First-principles data

TiSiC2 (space group P63mc), uniaxial [0001] strain of +0.8%
functional: PBEsol
E(ε) − E(0): 0.308 meV per atom
uniaxial stress (+ tensile, − compressive): 1.436 GPa

Ti2V2Si3Ge (space group Pm), +1.2% uniaxial strain along [100]
functional: MACE-MPA-0 (machine-learned potential)
E(ε) − E(0): 1.639 meV per atom
uniaxial stress (+ tensile, − compressive): 3.041 GPa

In2O3 (diindium trioxide) (space group C2/m), ε_biax = -1% in the (100) plane
functional: r2SCAN
E(ε) − E(0): 2.425 meV per atom
average in-plane stress (tensile positive): -2.707 GPa

orthorhombic ZnGeN2 (space group Pna21), +1.5% shear strain between [001] and [010]
functional: PET-OMAD-S (machine-learned potential)
E(ε) − E(0): 0.656 meV per atom
σ_shear: 1.244 GPa

Ba3In2O6 (space group I4/mmm), +1.2% uniaxial strain along [001]
functional: PBE
E(ε) − E(0): 0.921 meV per atom
uniaxial stress (+ tensile, − compressive): 1.357 GPa

InGaCuO4 (space group R3m), uniaxial [11-20] strain of -1.5%
functional: PET-OMat-S (machine-learned potential)
E(ε) − E(0): 0.853 meV per atom
uniaxial stress (+ tensile, − compressive): -1.520 GPa

marcasite-type ruthenium diphosphide, ε_biax = -3% in the (100) plane
functional: CHGNet 0.3.0 (machine-learned potential)
E(ε) − E(0): 8.038 meV per atom
average in-plane stress (tensile positive): -2.352 GPa

WMoSe4, nanosheet, +0.5% in-plane biaxial strain
functional: MACE-MPA-0 (machine-learned potential)
E(ε) − E(0): 0.758 meV per atom
mean normal membrane stress (tension positive): 0.754 N/m

Hf2TiC3 (space group P-3m1), ε_biax = +0.75% in the (0001) plane
functional: PET-OMAD-S (machine-learned potential)
E(ε) − E(0): 1.893 meV per atom
average in-plane stress (tensile positive): 3.522 GPa

YScAl2N4 (space group Pmm2), ε_biax = -2% in the (001) plane
functional: SevenNet-l3i5 (machine-learned potential)
E(ε) − E(0): 11.12 meV per atom
average in-plane stress (tensile positive): -8.333 GPa

RuNiGeSi (space group Pmn21), uniaxial [100] strain of -3%
functional: PBEsol
E(ε) − E(0): 7.322 meV per atom
uniaxial stress (+ tensile, − compressive): -5.777 GPa

Heusler MgNi2In, ε_biax = -1.5% in the (001) plane
functional: r2SCAN
remark: doubtful: it includes the strain energy of another functional's geometry
E(ε) − E(0): -0.604 meV per atom

CaHfPd4P4 (space group C2/m), uniaxial [010] strain of -1%
functional: MACE-MPA-0 (machine-learned potential)
E(ε) − E(0): 0.562 meV per atom
uniaxial stress (+ tensile, − compressive): -1.072 GPa

cubic cobaltosic oxide, ε_biax = +4.5% in the (001) plane
functional: RPBE
remark: doubtful
E(ε) − E(0): 16.16 meV per atom
average in-plane stress (tensile positive): 6.723 GPa

PbSi5N8 (space group R-3m), ε_biax = +1.5% in the (0001) plane
functional: PET-OMat-S (machine-learned potential)
E(ε) − E(0): 7.802 meV per atom
average in-plane stress (tensile positive): 8.407 GPa

MgZnO2 (space group R3m), ε_biax = +1% in the (10-10) plane
functional: PBE
E(ε) − E(0): 1.299 meV per atom
average in-plane stress (tensile positive): 1.855 GPa